DFT results

Within transition-state theory on r2SCAN+rVV10, the reaction [C4H9S]* + Ti(NMe2)4 → NMe2* + [C4H9S]Ti(NMe2)3 (Ti(NMe2)4 = tetrakis(dimethylamido)titanium) at a full inhibitor layer of butanethiol (bound by BuSH → C4H9S* + ½ H2; 5.7 per nm²) on bare Ru(0001) (1.57 nm² cell, gas at 10 Pa) (remark: not checked against measurements; a structure isn't fully relaxed; a surface atom is drawn up, over an unknown barrier; an inhibitor lifts off the surface, over an unknown barrier; from a constrained structure, not a true saddle; with estimated vibrations) is found to have a log10 of the forward prefactor in s⁻¹ at 250 °C, with the adsorbed state as the initial state of 8.1 and a log10 k_fwd (k_fwd in s⁻¹, adsorbed reactant) at 250 °C of -57.2.
Within r2SCAN-D4//ωB97X-D3(BJ), the EI fragmentation Nb(NH2)2 + e⁻ → [NH2]⁺ + Nb(NH2) + 2e⁻ (gas phase) (remark: not checked against measurements) is found to have a thermodynamic energy threshold E_thr at 0 K of 14.90 eV.